Simulation summary

Compound  Space group  Method  Result
KEuP<sub>4</sub>O<sub>12</sub>  P2<sub>1</sub>, #4  r2SCAN meta-GGA  other spins edge below the valence band top 0.04 eV; other spins edge above the conduction band bottom 3.84 eV
Li2SnGeSe4  Cm  r2SCAN+rVV10  electrons per atom (filled shells, Se 4p) 4.7; band centre from the valence band top (filled shells, Se 4p) -2.25 eV